Simulation summary

Q: What does PBEsol give for C3Si2Ta in P3m1, no. 156?
A: The enthalpy of formation is 0.0 eV atom⁻¹.

Task: estimate the LDA result for Al2O6SrZr in R32, no. 155 (remark: doubtful: it includes the strain energy of another functional's geometry).
Answer: enthalpy of formation -3.6 eV atom⁻¹

Task: estimate the PET-OMAD-S (machine-learned potential) result for Al2C3Nb5 in R-3m, no. 166.
Answer: enthalpy of formation -0.6 eV atom⁻¹

Task: estimate the PET-OMAD-S+D3(BJ) (machine-learned potential) result for GaN4ScY2 in Cm, no. 8.
Answer: enthalpy of formation -1.5 eV atom⁻¹

Q: What does PET-OMAD-S (machine-learned potential) give for GeP2Pb in I-42d, no. 122?
A: The enthalpy of formation is 0.1 eV atom⁻¹.

Q: What does SevenNet-l3i5+D3(BJ) (machine-learned potential) give for HfO4Sn in P2/c, no. 13?
A: The enthalpy of formation is -2.6 eV atom⁻¹.

Task: estimate the r²SCAN result for HfO6SnZn2 in R3, no. 146.
Answer: enthalpy of formation -2.3 eV atom⁻¹

Task: estimate the PBE result for CoIrNi2Si4 in Pm, no. 6 (remark: doubtful: it includes the strain energy of another functional's geometry).
Answer: enthalpy of formation -0.5 eV atom⁻¹

Q: What does PBE give for CoLa2O6Zr in Fm-3m, no. 225 (remark: not the ground state; doubtful: the run may have ended in a false, metastable or unconverged electronic or spin state)?
A: The enthalpy of formation is -2.7 eV atom⁻¹.

Measurements on Bi2O3 (monoclinic, P21/c) find a formation enthalpy of -574 kJ/mol (298 K).
Q: What does r²SCAN give for Bi2O3 in P42/mcm?
A: The enthalpy of formation is -1.1 eV atom⁻¹.

Task: estimate the RPBE result for AlNbRu2 in Fm-3m, no. 225.
Answer: enthalpy of formation -0.6 eV atom⁻¹

Q: What does PBEsol give for ordered Mg0.5Cd0.5S in I-42d, no. 122?
A: The enthalpy of formation is -1.0 eV atom⁻¹.

Task: estimate the PBE result for Co12InNi10Si6 in F-43m, no. 216.
Answer: enthalpy of formation -0.1 eV atom⁻¹

Task: estimate the PET-OMat-S (machine-learned potential) result for Mo2RhRu3W2 in Pm, no. 6.
Answer: enthalpy of formation 0.0 eV atom⁻¹

Q: What does PBE+D3(BJ) give for SnHfS2Se2 in P3m1?
A: The enthalpy of formation is -1.0 eV atom⁻¹.

Q: What does PBE give for C3Hf4N in R-3m, no. 166 (remark: doubtful: it includes the strain energy of another functional's geometry)?
A: The enthalpy of formation is -1.2 eV atom⁻¹.